We ran r²SCAN on SrTa4O11 (space group P6322) and found that its self-trapped electron level depth is 0.85 eV and its self-trapping energy of the electron polaron is 0.25 eV.
We ran r2SCAN+U on CaO and found that its E_f is -3.3 eV atom⁻¹. Experiment gives it a formation enthalpy of -635.09 kJ/mol, or -3.2911 eV/atom.
When Ba3Ir(CN)3 (space group P6_3/m) is calculated with DD-r2SCANH with spin-orbit coupling, the calculated energy band gap is 1.5 eV.
We ran r²SCAN on normal spinel MgGa2O4 and found that its E_f is -2.4 eV atom⁻¹.
We ran a search for hops corrected in HSE06 (with a learned potential, which alone relaxed some or all structures) on TiGeO4 (space group Cmmm) (ion: O, by: vacancy, directions: 3) and found that its HSE06 migration energy for three-dimensional vacancy-mediated O diffusion is 1.46 eV.
We ran r2SCAN+rVV10 on the (061) Ca2Au2Bi surface (space group Cmmm) and found that its work function is 3.6 eV.
When the (110) Mn5Co6Al surface (space group Cmmm) is calculated with r²SCAN, the work function is 4.2 eV.
We ran r²SCAN on AgTi15N8 (space group Imm2) and found that its theoretical density is 5.21 g cm⁻³, its energy above the lowest-energy combination of other phases is 158 meV atom⁻¹, its cohesive energy (E_coh) is 5.93 eV atom⁻¹ and its total density of states (TDOS) at E_F is 0.68 per eV per atom.